DFT results

I4/mmm La2O2Te(103) on Pm-3m RbCaF3(110) by r2SCAN+rVV10 → work of separation 0.781 J/m², shortest interfacial contact distance 2.32 Å, interfacial dipole energy 0.126 eV